Simulation summary

## near-interfacial oxygen vacancy in the SiO₂/Ge(001) system, 0.5 Å into the amorphous SiO2 from interface 1, total charge 0, reaction: Si-Ge + H2 → Si-H + H-Ge
r2SCAN+rVV10 results
remark: one path at one site in one model; an end point may not be fully relaxed; may include a change elsewhere in the stack; the path dips below its start; the reactants have a lower arrangement; not checked against measurements
energy of the initial state with respect to the neutral site plus free H₂: 0.85 eV

## V_O defect in the interface region of Al₂SiO₅ on GaN(0001), 2.4 Å into the amorphous Al2SiO5 from interface 1, the Ga face, (0001), of GaN against Al2SiO5, total charge 0, reaction: Si-Si + H2 → Si-H + H-Si
RPBE results
remark: one path at one site in one model; the reactants have a lower arrangement; not checked against measurements
energy of the initial state with respect to the neutral site plus free H₂: 1.55 eV

## normal As–As bond in the vicinity of the GaAs(001)/Al₂O₃ interface (GaAs with As termination), 1.5 Å into the GaAs from interface 2, the lower As-terminated (001) face of GaAs against Al2O3, total charge 0, reaction: among the atoms of As-As + H2, a step that breaks As-As, As-H, As-H, O-Al and Al-H and forms As-H, As-H and As-H
HISS results
remark: one path at one site in one model; an end point may not be fully relaxed; not checked against measurements
energy of the initial state with respect to the neutral site plus free H₂: 0.03 eV
ΔEFS vs. neutral site + H₂(g): -0.28 eV